Computed values

GGA-PBEsol predicts that the lanthanum fluoride LaF3 (P63/mmc, No. 194) has a D_calc of 6.046 g/cc, a mean NN distance of 2.394 angstrom, a unit-cell parameter a of 4.129 angstrom, a cell parameter along the c axis of 7.287 angstrom and an average distance from the La site to its 11 nearest neighbors of 2.553 angstrom. As measured, it has a = 4.148, c = 7.354 Å (tysonite, hexagonal). As measured, LaF3 (P-3c1) has a density of 5.9 g/cm³ (293 K).
r²SCAN predicts that the Mg-Rh-Ni-Au compound Mg4Rh2NiAu (R-3m, No. 166) has a D_calc of 7.782 g/cc, a mean NN distance of 2.629 angstrom, a unit-cell parameter a of 4.383 angstrom, a cell parameter along the c axis of 21.50 angstrom and an average distance from the Ni site to its 8 nearest neighbors of 2.649 angstrom.
r²SCAN gives AlB3NP3 (Pm, No. 6) a D_calc of 2.895 g/cc, a mean NN distance of 1.845 angstrom, a unit-cell parameter a of 5.371 angstrom, a b-axis lattice constant of 3.172 angstrom, a cell parameter along the c axis of 5.599 angstrom and a cell angle beta (conventional cell) of 90.56 deg.
GGA-PBEsol predicts that the Ti-W-Ru-Co compound TiWRuCo3 (R3m, No. 160) has a D_calc of 11.37 g/cc, a mean NN distance of 2.468 angstrom, a unit-cell parameter a of 4.664 angstrom, a cell parameter along the c axis of 11.86 angstrom and an average distance from the W site to its 16 nearest neighbors of 2.801 angstrom.
r²SCAN predicts that CuAg7 (Fm-3m) (-1% biaxial strain in the (100) plane) has a D_calc of 10.32 g/cc, a mean NN distance of 2.837 angstrom, a shortest Ag–neighbor distance in the first coordination shell of 2.837 angstrom, a longest Ag–X distance (X = first-shell neighbor) of 2.893 angstrom and an out-of-plane strain ε_⊥ for the (100) orientation of 0.935 %.
r²SCAN gives Cd5BeS5Se (Cm) a D_calc of 4.697 g/cc, a mean NN distance of 2.413 angstrom, a unit-cell parameter a of 15.12 angstrom, a b-axis lattice constant of 4.028 angstrom, a cell parameter along the c axis of 9.751 angstrom and a cell angle beta (conventional cell) of 105.2 deg.
r²SCAN predicts that ordered TiIn0.8Al0.2 (P4/mmm, No. 123) has a D_calc of 6.552 g/cc, a mean NN distance of 2.908 angstrom, a unit-cell parameter a of 2.947 angstrom, a cell parameter along the c axis of 21.18 angstrom and an average distance from the Al site to its 12 nearest neighbors of 2.860 angstrom.
HSE predicts that ordered PbHg2S0.5Se2.5 (P3m1, No. 156) has a D_calc of 7.142 g/cc, a mean NN distance of 2.711 angstrom, a unit-cell parameter a of 4.358 angstrom, a cell parameter along the c axis of 23.23 angstrom and an average distance from the Hg site to its 4 nearest neighbors of 2.668 angstrom.
r²SCAN gives the Li-Hf-Rh-Zn compound LiHfRh4Zn2 (P4/mmm, No. 123) a D_calc of 10.74 g/cc, a mean NN distance of 2.619 angstrom, a unit-cell parameter a of 4.312 angstrom, a cell parameter along the c axis of 6.054 angstrom and an average distance from the Li site to its 14 nearest neighbors of 2.827 angstrom.
r²SCAN gives the Ta-W-Mo compound TaW2Mo3 (I4/mmm, No. 139) a D_calc of 14.44 g/cc, a mean NN distance of 2.745 angstrom, a unit-cell parameter a of 4.489 angstrom, a cell parameter along the c axis of 19.10 angstrom and an average distance from the W site to its 8 nearest neighbors of 2.748 angstrom.
r²SCAN predicts that Ta6VFe (Pmmm) has a D_calc of 14.94 g/cc and a mean NN distance of 2.746 angstrom.
r²SCAN predicts that the gold tin antimonide AuSnSb (P-43m, No. 215) has a D_calc of 9.327 g/cc, a mean NN distance of 2.922 angstrom and a unit-cell parameter a of 6.779 angstrom.
r²SCAN predicts that BeGePSb (Cc, No. 9) has a D_calc of 4.621 g/cc, a mean NN distance of 2.287 angstrom, a unit-cell parameter a of 7.826 angstrom, a b-axis lattice constant of 7.826 angstrom, a cell parameter along the c axis of 6.743 angstrom and a cell angle beta (conventional cell) of 125.3 deg.
r²SCAN gives the Hf-Co compound Hf5Co (Cmmm, No. 65) a D_calc of 13.18 g/cc, a mean NN distance of 2.798 angstrom, a unit-cell parameter a of 4.872 angstrom, a b-axis lattice constant of 15.07 angstrom, a cell parameter along the c axis of 3.265 angstrom and an average distance from the Hf site to its 14 nearest neighbors of 3.197 angstrom.
GGA-PBEsol gives the Cr-Fe-Pd compound CrFe5Pd2 (I4/mmm, No. 139) (remark: doubtful) a D_calc of 9.548 g/cc, a mean NN distance of 2.484 angstrom, a unit-cell parameter a of 3.644 angstrom, a cell parameter along the c axis of 14.25 angstrom and an average distance from the Pd site to its 12 nearest neighbors of 2.624 angstrom.
r²SCAN predicts that AgAl2AsSe2 (I-4m2) has a D_calc of 4.541 g/cc, a mean NN distance of 2.466 angstrom, a unit-cell parameter a of 3.976 angstrom, a cell parameter along the c axis of 18.26 angstrom and an average distance from the Al site to its 4 nearest neighbors of 2.434 angstrom.